Task: estimate the DFT (r2SCAN) result for MgScPdSn (F-43m, cubic).
Answer: computed band gap 0.00 eV

Q: What does rVV10 give for Zr4S3SeTe4 (P3m1, trigonal)?
A: The elastic constant C33 is 37.96 GPa, the elastic constant C44 is 6.68 GPa and the VRH Poisson's ratio is 0.288.